Computed values

formula & case & functional & remark & result \\
\hline
amorphous Si3N4 with 4.3 NH2 and 4.3 NH per nm² & reaction N-H* + Mo(NMe2)4 → N-Mo(NMe2)3* + HNMe2 (Mo(NMe2)4 = tetrakis(dimethylamido)molybdenum) at a full inhibitor layer of acetic acid (bound by AcOH + NH2* → C2H3O2* + NH3; 4.3 per nm²), less one molecule per cell,, 1.16 nm² cell & optB88-vdW//r2SCAN+rVV10 & not checked against measurements; its edge-sharing tetrahedra may be unusually reactive; one patch of a glass that a learned potential made; the slab has a lower form & transition-state energy (relative to the separated reactants) 0.65 eV; activation barrier (from the adsorbed state) 1.68 eV; shift of the transition-state energy by the inhibitor (inhibited less uninhibited surface, each at its best site) 0.93 eV; reaction energy (from the separated reactants to the separated products) -0.30 eV \\
bare Ru(0001) & reaction Hf(NMe2)4 → C8H23HfN4* + H* (by C-H scission; Hf(NMe2)4 = tetrakis(dimethylamido)hafnium) at a full inhibitor layer of pyridine (bound by pyridine → pyridine*; 2.5 per nm²), less one molecule per cell,, 1.57 nm² cell & rev-vdW-DF2//r2SCAN+rVV10 & not checked against measurements; other bonds change too; the inhibitors move aside, over an unknown barrier & transition-state energy (relative to the separated reactants) -0.70 eV; activation barrier (from the adsorbed state) 0.30 eV; shift of the transition-state energy by the inhibitor (inhibited less uninhibited surface, each at its best site) 2.13 eV; reaction energy (from the separated reactants to the adsorbed products) -1.16 eV \\